Simulation summary

a-Si-B-Al-O (cation ratio Si:B:Al = 37:33:30) by r²SCAN+rVV10 (remark: a learned potential made the glass) -> density 2.31 g cm⁻³
amorphous In0.13Ge0.19Se0.68 by r²SCAN+rVV10 (remark: a learned potential made the glass) -> density 4.680 g cm⁻³, elastic modulus (E) 20.300 GPa, average coordination number Z 2.873, average nearest-neighbor bond length 2.494 Å, ΔE_form -0.289 eV per atom
amorphous Al0.77B0.15Na0.08O1.42 by r²SCAN+rVV10 (remark: a learned potential made the glass) -> density 2.911 g cm⁻³, elastic modulus (E) 125.302 GPa, average cation coordination number 4.517, average nearest-neighbor bond length 1.835 Å, ΔE_form -3.060 eV per atom
amorphous Si0.69Zn0.31O1.69 by r²SCAN+rVV10 (remark: a learned potential made the glass) -> density 2.94 g cm⁻³
amorphous Ge0.14Sb0.14Se0.72 by r²SCAN+rVV10 (remark: a learned potential made the glass) -> density 4.568 g cm⁻³, elastic modulus (E) 15.802 GPa, average coordination number Z 2.450, average nearest-neighbor bond length 2.467 Å, ΔE_form -0.130 eV per atom
amorphous Ge36Si27Te37 by r²SCAN+rVV10 (remark: a learned potential made the glass) -> density 4.765 g cm⁻³, elastic modulus (E) 42.836 GPa, average coordination number Z 3.250, average nearest-neighbor bond length 2.530 Å, ΔE_form 0.099 eV per atom
amorphous B32Ge23Zr23Si22 oxide by r²SCAN+rVV10 (remark: a learned potential made the glass) -> density 3.31 g cm⁻³
amorphous Fe0.66Si0.1B0.24 by r2SCAN meta-GGA (remark: a learned potential made the glass) -> density 6.859 g cm⁻³, average coordination number Z 11.815, average nearest-neighbor bond length 2.433 Å, ΔE_form -0.045 eV per atom
amorphous SiAlOxNy (Si:Al = 63:37, O:N = 57:43) by r²SCAN+rVV10 (remark: a learned potential made the glass) -> density 2.921 g cm⁻³, elastic modulus (E) 168.819 GPa, average cation coordination number 4.117, average nearest-neighbor bond length 1.746 Å, ΔE_form -2.152 eV per atom
amorphous Ge0.31Te0.06Se0.63 by r²SCAN+rVV10 (remark: a learned potential made the glass) -> density 4.22 g cm⁻³
amorphous Sb0.08Te0.82Se0.1 by r²SCAN+rVV10 (remark: a learned potential made the glass) -> density 5.709 g cm⁻³, elastic modulus (E) 19.565 GPa, average coordination number Z 2.413, average nearest-neighbor bond length 2.825 Å, ΔE_form 0.087 eV per atom
amorphous Ge0.24Sb0.36Te0.4 by r²SCAN+rVV10 (remark: a learned potential made the glass) -> density 5.768 g cm⁻³, elastic modulus (E) 26.528 GPa, average coordination number Z 2.920, average nearest-neighbor bond length 2.785 Å, ΔE_form 0.071 eV per atom